Simulation summary

crystal & symmetry & system & method & result & experiment \\
\hline
ordered Ge$_{0.5}$Si$_{0.5}$O$_2$ & #65 & -2% (100) biaxial strain & PBEsol & unit-cell edge length a 6.108 angstrom; b 6.007 angstrom; lattice parameter c 2.729 angstrom; density 5.463 g/cc; average distance from each atom to its closest neighbor 1.794 angstrom; minimum distance from Si to its nearest neighbors 1.767 angstrom & - \\
HAuO$_2$ & #31 & at 10 GPa & PBE & unit-cell edge length a 3.527 angstrom; b 4.244 angstrom; lattice parameter c 5.146 angstrom; density 9.916 g/cc; average distance from each atom to its closest neighbor 1.405 angstrom & - \\
ordered Cd$_{0.5}$Hg$_{0.5}$S$_{0.5}$Se$_{0.5}$ & #156 & - & PBE & unit-cell edge length a 4.313 angstrom; lattice parameter c 7.056 angstrom; density 6.194 g/cc; average distance from each atom to its closest neighbor 2.621 angstrom; minimum distance from Se to its nearest neighbors 2.682 angstrom; maximum first-shell Se–neighbour separation r$_{max}$ 2.703 angstrom & - \\
ordered W$_{0.25}$Mo$_{0.75}$N & #164 & - & LDA & unit-cell edge length a 2.821 angstrom; lattice parameter c 11.28 angstrom; density 11.28 g/cc; average distance from each atom to its closest neighbor 2.149 angstrom & - \\
ordered Zr$_{0.4}$Ti$_{0.6}$N & #166 & -2% [1$\bar{1}$00] uniaxial strain & PBE & unit-cell edge length a 3.070 angstrom; lattice parameter c 38.23 angstrom; density 6.251 g/cc; average distance from each atom to its closest neighbor 2.155 angstrom; minimum distance from Zr to its nearest neighbors 2.249 angstrom; maximum first-shell Zr–neighbour separation r$_{max}$ 2.264 angstrom & - \\
ordered Ta$_{0.5}$Nb$_{0.5}$Co$_2$ & #166 & ferromagnetically ordered & PBEsol & unit-cell edge length a 4.704 angstrom; lattice parameter c 23.05 angstrom; density 11.49 g/cc; average distance from each atom to its closest neighbor 2.485 angstrom & - \\
Pb$_2$Pd & #140 & at 1 GPa & PBEsol & unit-cell edge length a 6.850 angstrom; lattice parameter c 5.792 angstrom; density 12.73 g/cc; average distance from each atom to its closest neighbor 2.930 angstrom; minimum distance from Pb to its nearest neighbors 2.947 angstrom; maximum first-shell Pb–neighbour separation r$_{max}$ 3.652 angstrom & Pb2Pd (CuAl2 type, I4/mcm) at ambient pressure: a = 6.849, c = 5.833 Å (X-ray diffraction) \\
Al$_2$NiNb & #119 & - & PBEsol & unit-cell edge length a 3.773 angstrom; lattice parameter c 8.091 angstrom; density 5.926 g/cc; average distance from each atom to its closest neighbor 2.668 angstrom & - \\
Zr$_3$NbO$_8$ & #166 & - & PBEsol & unit-cell edge length a 3.564 angstrom; lattice parameter c 34.86 angstrom; density 6.423 g/cc; average distance from each atom to its closest neighbor 2.167 angstrom; minimum distance from Zr to its nearest neighbors 2.187 angstrom; maximum first-shell Zr–neighbour separation r$_{max}$ 2.213 angstrom & - \\
ordered Cs$_2$Hf$_{0.5}$Zr$_{0.5}$I$_6$ & #166 & - & PBEsol & unit-cell edge length a 8.159 angstrom; lattice parameter c 39.89 angstrom; density 5.034 g/cc; average distance from each atom to its closest neighbor 3.112 angstrom; minimum distance from I to its nearest neighbors 2.828 angstrom; maximum first-shell I–neighbour separation r$_{max}$ 2.846 angstrom & - \\
ordered GaTe$_{0.5}$Se$_{0.25}$S$_{0.25}$ & #156 & - & PBE+D3(BJ) & unit-cell edge length a 3.901 angstrom; lattice parameter c 16.03 angstrom; density 5.072 g/cc; average distance from each atom to its closest neighbor 2.495 angstrom & - \\
In$_3$B$_4$As$_7$ & #8 & at 2 GPa & r²SCAN+rVV10 & unit-cell edge length a 9.962 angstrom; b 7.003 angstrom; lattice parameter c 9.898 angstrom; density 5.039 g/cc; average distance from each atom to its closest neighbor 2.064 angstrom; average distance from the As site to the atoms in its nearest-neighbour shell 2.002 angstrom & - \\